* near-interface V_O plus N for SiO₂ on Si(001) (interface model 3), 1.8 Å into the amorphous SiO2 from interface 1: HISS (remark: one site in one model; one charge is only metastable; includes a wider rearrangement of the stack; the defect moves or rebonds away from this site; its depth differs with its charge; the same calculation in HSE06 missed its lab check) energy of the 0/-1 charge transition level above the valence-band maximum of silicon 1.49 eV